Task: estimate the HSE06 result for the (11-20) surface of MgZnSe2 (R3m) (8.2 Å film).
Answer: calculated bandgap energy 3.3 eV

Q: What does HSE06 give for LaY3Ta2Nb2O16 (C2, #5)?
A: The calculated bandgap energy is 5.3 eV.

Q: What does LAK give for PtPd2NiGe4 (Pm, #6)?
A: The calculated bandgap energy is 0.0 eV.

Q: What does PBE give for the (100) surface of Sc2InN3 (P21/m) (11.1 Å film)?
A: The calculated bandgap energy is 0.0 eV.